HSE06 gives AuThNTe [P4/nmm] a computed band gap of 1.3 eV.

an optimally tuned hybrid with spin-orbit coupling gives LaTiTaO6 [C2] a computed band gap of 5.7 eV.

PBE gives Li$_{5}$Fe$_{2}$Cr$_{3}$O$_{10}$ [C2/m] a computed band gap of 0.5 eV.

In experiments on LiMgBi (F-43m), the band gap is 0.4 eV (antifluorite type). GW (G₀W₀@HSE06) predicts that half-Heusler LiMgBi (start: HSE06) has a computed band gap of 1.5 eV.